Computed values

## 2H-copper aluminum oxide
M06-2X results
calculated band gap: 7.29 eV

## Pt₂Fe₃Rh₂Ir (Fmmm)
DFT (PBEsol) results
density of states within about 0.2 eV of the Fermi level: 0.849 states/eV per atom
spin polarisation near the Fermi level: 6.33 %
largest spin moment on one atom: 2.953 μB

## KLaSn2O6 (P4/mmm)
DFT (PBEsol) results
shear modulus (Hill average): 87.70 GPa
Young's modulus (Hill average): 221.8 GPa
elastic constant C11: 293.7 GPa
elastic constant C12: 77.27 GPa
elastic constant C13: 92.60 GPa

## ordered TlGaS₁.₅Se₀.₅ (R3m)
r²SCAN+D3(BJ) results
electron effective mass: 0.11 electron masses